First-principles data

1. rhombohedral Bi3Se4 in R-3m, No. 166, point defect Sn(Bi) (site 2 of 2), 1 out of 12: BEEF-vdW electronic DOS in a window of about ±0.4 eV centered on the Fermi energy 0.327 states/eV per atom
2. monoclinic Sr2CoB2O6 in C2/m, No. 12, point defect Lu(Sr), 1 out of 6: HISS (remark: not the ground state) theoretical energy gap between occupied and unoccupied states 3.087 eV, M_tot per cell 8 μ_B, maximum spin magnetic moment on a single atom 2.713 μ_B
3. triclinic ordered Ag2Cd0.5Hg0.5SnS2Se2 in P1, No. 1: r²SCAN mixing energy relative to Ag2CdSnS2Se2 and Ag2HgSnS2Se2 in the C2 structure 0.083 meV atom⁻¹
4. Mg5VRh6 in Cmmm, (010) surface, 12.9 Å film: vdW-DF-C09 electronic DOS in a window of about ±0.2 eV centered on the Fermi energy 0.445 states/eV per atom
5. (110) tetragonal YScN2 surface in I41/amd, No. 141, d_slab = 6.6 Å: PET-OMAD-S+D3(BJ) (machine-learned potential) E_surf 2.79 J m⁻²
6. orthorhombic MnFe3Co in Cmmm, No. 65: r²SCAN (remark: doubtful) softest optical mode frequency at q = 0 (negative if unstable) -73.33 cm-1
7. tetragonal Ca2ZrPd9 in P4/mmm, No. 123: r²SCAN lattice parameter along the a axis 4.057 Å, lattice parameter c 12.20 Å
8. (100) monoclinic ZrPd6Au2 surface in C2/m, No. 12, d_slab = 12.6 Å: GGA-PBEsol E_surf 1.80 J m⁻²
9. (110) tetragonal CrTiZrN3 surface in I4mm, No. 107, d_slab = 4.3 Å: GGA-PBEsol net magnetic moment μ 0.27 μB per atom
10. (11-20) hexagonal CoPdNi2 surface in P-6m2, No. 187, d_slab = 6.4 Å: EAM (force field) E_surf 1.85 J m⁻²
11. hexagonal Nb4AlSiC2 in P-6m2, No. 187: r²SCAN lattice parameter along the a axis 3.159 Å, lattice parameter c 13.17 Å
12. monoclinic ordered Zr0.5Ti0.5FeH in C2/m, No. 12: SOGGA11 atomic volume 10.7 Å3/atom
13. orthorhombic WP2, point defect Li(W), with 25% lithium: GGA-PBEsol electronic DOS in a window of about ±0.4 eV centered on the Fermi energy 0.251 states/eV per atom
14. orthorhombic YSi2 in Fddd, No. 70: HISS theoretical E_g 0.00 eV [experiment: YSi2 (phase not stated): band gap 0 eV (metallic, no gap)]
15. (110) orthorhombic TaSi2C3 surface in Cmc21, No. 36, d_slab = 4.9 Å: HSE (remark: doubtful: it includes the strain energy of another functional's geometry) E_surf 2.38 J m⁻²
16. MgCdZn6S8 in P-42m, neutral Zn vacancy (site 3 of 3), 32-atom cell: HSE theoretical largest spacing between adjacent energy levels near the Fermi level 3.135 eV, theoretical energy gap between occupied and unoccupied states 0.000 eV
17. monoclinic V2TaNb2C5 in C2/m, No. 12, point defect H(i)^0, 30-site supercell, all Δμ = 0 relative to the elemental phases: r²SCAN defect formation enthalpy ΔH_f 1.57 eV
18. rhombohedral KAg3ZrSeS3 in R3m, No. 160: MS-PBEl hole eff. mass (directional harmonic avg.) 0.940 m0
19. rhombohedral SrLaBiZrO6 in R3, No. 146: DD-RSH-CAM theoretical E_g 5.40 eV
20. MgPd3O6 in Cmmm, neutral Mg vacancy, 40-atom cell, from the pure elements: LDA (remark: doubtful: it includes the strain energy of another functional's geometry) defect formation enthalpy ΔH_f 8.07 eV
21. CsHgFCl2 in P21/m: GGA-PBEsol (remark: doubtful) hole eff. mass (directional harmonic avg.) 3.769 m0
22. Nb2Co3Cu in R-3m: r²SCAN+rVV10 (remark: doubtful: a missing or small moment may come from starting with too little spin, or none) electronic DOS in a window of about ±0.4 eV centered on the Fermi energy 1.323 states/eV per atom
23. Ta4N3 in Fmmm: HSEsol atomic volume 11.5 Å3/atom
24. CsSrBi in P4/nmm, In substituting for Sr, 1 in 8: HSE (remark: doubtful) theoretical largest spacing between adjacent energy levels near the Fermi level 0.482 eV, M_tot per cell 1 μ_B
25. Zr4PtCu in P4/mmm, (110) surface, 9.3 Å film: GGA-PBEsol work function φ 3.83 eV
26. trigonal ordered PdTeSe0.5S0.5 in P3m1, No. 156, atomically thin sheet, 1-layer: rev-vdW-DF2 (remark: doubtful) work function φ 6.10 eV
27. SrMgGa4, slab cut parallel to the (10-10) plane, thickness t ≈ 12 Å (ordered-cell indices), Pb substitution at the outermost Ga sites: TM work function φ 3.89 eV
28. (110) zircon-type YCrO4 surface, d_slab = 10.0 Å: r²SCAN mean nearest-neighbour distance 1.795 Å, distance between the top and bottom atomic planes of the slab 9.556 Å, min. internuclear distance 1.670 Å
29. monoclinic Ti2NbMoSe8 in Cm, No. 8: rVV10 (remark: doubtful: it relaxed to a cell whose proportions differ from the given one's by over 8%) electronic DOS in a window of about ±0.4 eV centered on the Fermi energy 0.606 states/eV per atom, spin polarization near the Fermi level 10.13 %, maximum spin magnetic moment on a single atom 0.417 μ_B
30. CaNbB4, slab cut parallel to the (11-20) plane, thickness ≈ 8 Å, Ba substituted for the outermost Ca: HISS work function φ 2.65 eV
31. HfRhPtIn in I-4m2: GGA-PBEsol elastic constant C13 169.6 GPa, elastic constant C33 286.7 GPa, elastic constant C44 83.38 GPa, Poisson's ratio from the Hill-averaged bulk and shear moduli 0.346, longitudinal sound velocity v_l (polycrystalline) 4.379 km s⁻¹, polycrystalline transverse sound velocity 2.125 km s⁻¹
32. KYGeS4 in P21, neutral K vacancy, 28-atom cell, from the pure elements: MACE-MPA-0 (machine-learned potential) defect formation enthalpy ΔH_f 2.82 eV